Computed values

cubic Co1 Fe1 Ta1 Ti1 [F-43m] by EAM (force field) (remark: without LO-TO splitting) => highest-frequency Γ mode without LO–TO splitting 273 cm⁻¹
tetragonal cadmium silicon phosphide [I-42d], +1.5% (001) biaxial strain by PBEsol => electron effective mass 0.35 m_0
HgCr2O4 [I41/amd], -2% biaxial strain in the (100) plane by PET-OMat-S (machine-learned potential) (remark: doubtful) => strain energy Es 6.754 meV/atom, mean in-plane stress (negative in compression) -4.619 GPa
rhombohedral Al2 Ru1 Ti2 [R3m] by PBEsol (remark: doubtful) => unit-cell parameter c 32.39 angstrom
Tl2LiGaF6 [Fm-3m] by r²SCAN => volume per atom 13.7 A^3/atom
tetragonal Co2 Ge1 Ni1 [P4/mmm] by HSE06 (remark: doubtful) => lowest q = 0 optical phonon frequency ν_opt (minus sign if imaginary) 162.6 cm⁻¹
monoclinic C8H10 [P2_1/c] by rev-vdW-DF2 => calculated energy gap 4.28 eV
Ti2Mn2Ir2GaAl [P-4m2] by PET-OMat-S (machine-learned potential) => G_VRH 89.29 GPa, E_VRH 234.9 GPa, second-order elastic constant C11 341.3 GPa, second-order elastic constant C12 127.1 GPa, second-order elastic constant C13 167.3 GPa, second-order elastic constant C33 303.6 GPa
6H hexagonal perovskite Ba3SrTa2O9, +2.4% (0001) biaxial strain by r²SCAN => strain energy Es 9.063 meV/atom, mean in-plane stress (negative in compression) 3.729 GPa
W4Cr9 [R-3m] by PBEsol => density of states within about 0.4 eV of the Fermi energy 1.115 states/eV per atom, G_VRH 98.21 GPa, E_VRH 265.1 GPa, second-order elastic constant C11 426.5 GPa, second-order elastic constant C12 252.3 GPa, second-order elastic constant C13 203.6 GPa
monoclinic vanadium tetraphosphide [C2/c] by r²SCAN => volume per atom 15.7 A^3/atom
triclinic C10H2CuF12O4 [P-1], at a pressure of 1 GPa by DD-r²SCANH => magnetization M 0.03 μ_B/atom
monoclinic Al3 Ga1 S4 Te2 [Cm] by PET-OMAD-S (machine-learned potential) => bulk modulus B 24 GPa
tetragonal Co1 Ta5 W4 [P4/mmm] by PBEsol => bulk modulus B 258 GPa
ScNaSnS4 [Imma] by AM05 => calculated energy gap 0.44 eV
rhombohedral N5 Si1 Zr4 [R-3m] by PET-OMat-S (machine-learned potential) => volume per atom 11.4 A^3/atom
Cu6NAsBi2 [Fm-3m] by vdW-DF-C09 (remark: doubtful: it includes the strain energy of another functional's geometry) => ΔEf 0.37 eV/atom
Heusler FeCo2Ge [Fm-3m], -2% biaxial strain in the (110) plane by SOGGA => mean carrier speed at the Fermi energy 2.127 10⁵ m/s, spin polarization ratio near the Fermi energy -67.82 %, largest on-site spin moment 2.708 μB, strain energy Es 11.76 meV/atom, mean in-plane stress (negative in compression) -8.363 GPa
monoclinic Cd1 F4 Pb1 [C2/m], cell parameters taken from PbCuF4 by HSE06 => electron effective mass 0.52 m_0
trigonal Al3 Co4 Nb2 [P-3m1] by r²SCAN+rVV10 => calculated energy gap 0.00 eV
Mn6ZnSnN2 [P4/mmm], +3% uniaxial strain along [100] by HSE06 => magnetization M 2.25 μ_B/atom
rhombohedral Ni2 Si2 Ti1 Zr1 [R3m], cell parameters taken from ZrTiPt2Si2 by PBEsol => bulk modulus B 74 GPa
cubic tristrontium tungstate [Fm-3m] by r²SCAN => crystal density 5.829 g/cm³, avg. NN distance rNN 2.181 angstrom, a 8.520 angstrom, mean radius of the first coordination shell around the strontium site 2.884 angstrom
orthorhombic arsenic trifluoride [Ama2] by evGW0@PBEsol => calculated energy gap 9.16 eV